First-principles data

Q: What does r²SCAN give for SrAg₄Al₉ in I4/mcm, tetragonal?
A: The width of the hyperbolic frequency range is 0.00 eV and the average interband ε₂ between 800 and 2500 nm is 66.

Q: What does r²SCAN+rVV10 give for C14H10 in P21?
A: The number of 2p electrons per carbon atom in filled states is 3.1, the centre of gravity of the occupied C 2p states with respect to the top of the valence band is -5.35 eV, the number of 1s electrons per hydrogen atom in filled states is 0.7 and the centre of gravity of the occupied H 1s states with respect to the top of the valence band is -6.01 eV.

Q: What does r²SCAN+rVV10 give for CrTeSe in P3m1?
A: The shear modulus G is 16.2 GPa, the E is 42.7 GPa, the Poisson ratio is 0.32, the density ρ is 6.14 g cm⁻³, the bulk modulus B is 34.1 GPa and the AU is 2.0.

Task: estimate the HSE06 result for Bi6FeTi4O18 in Fmm2.
Answer: largest absolute integrated magnetization in any Fe atomic sphere 3.29 μ_B

Task: estimate the r²SCAN result for Ba₆Mg₅Zn in Cmmm, orthorhombic.
Answer: PDOS(EF) of barium 5d orbitals per eV per atom of Ba 1.06 and PDOS(EF) of zinc 3d orbitals per eV per atom of Zn 0.004

Task: estimate the r²SCAN result for Cu₅In in Cmmm, orthorhombic.
Answer: unscreened Drude plasma frequency ħω_p 8.84 eV, lowest volume plasmon energy Ep 11.14 eV, plasmonic quality factor −ε1/ε2 at 633 nm 4.0, solar absorptance αs (opaque) 19 %, luminous transmittance of a 10 nm thick film 52 % and width of the hyperbolic frequency range 0.00 eV

Task: estimate the r²SCAN+rVV10 result for Sr₃EuCl₈ in I4/mmm, tetragonal.
Answer: C11 78.1 GPa, C12 21.3 GPa, C13 21.3 GPa, C33 78.1 GPa, C44 10.5 GPa and C66 10.5 GPa

Q: What does r²SCAN give for Pt₂AgSn₄ in R-3m, rhombohedral?
A: The cell volume per atom is 22.2 Å³/atom.

Q: What does r²SCAN give for Ba₂MgSbO₆ in R-3m, rhombohedral?
A: The PDOS(EF) of barium 5d orbitals per eV per atom of Ba is 0.041, the PDOS(EF) of antimony 5s orbitals per eV per atom of Sb is 0.00, the PDOS(EF) of antimony 5p orbitals per eV per atom of Sb is 0.007 and the PDOS(EF) of oxygen 2p orbitals per eV per atom of O is 0.71.

Task: estimate the r²SCAN result for KNaCdO₂ in C2/m, monoclinic.
Answer: heat of formation -1.30 eV/atom

Task: estimate the r²SCAN result for Ba₃Sr₃In₂Ga in P-62m, hexagonal.
Answer: heat of formation -0.34 eV/atom

Task: estimate the r²SCAN result for TiV4Ga in Cmmm.
Answer: heat of formation -0.14 eV/atom

Q: What does r²SCAN give for Y₂Pt₂Si₃ in Cmcm, orthorhombic?
A: The reflectance at 450 nm is 48 %, the reflectance at 550 nm is 46 %, the reflectance at 633 nm is 48 % and the reflectance at 650 nm is 49 %.

Task: estimate the r²SCAN result for Ba2PuOsO6 in Fm-3m.
Answer: cell volume per atom 15.1 Å³/atom

Task: estimate the r²SCAN shifted to the HSE06 gap result for Rb₃H₃As₂O₈ in P1, triclinic.
Answer: refractive index at 589 nm in a direction 28° from the a axis 1.57, refractive index at 589 nm at 59° to the c axis 1.60 and refractive index at 589 nm at 35° to the c axis 1.63

Q: What does r²SCAN give for NbMo₁₄Al in Cmmm, orthorhombic?
A: The reflectance at 450 nm is 57 %, the reflectance at 550 nm is 59 %, the reflectance at 633 nm is 62 % and the reflectance at 650 nm is 62 %.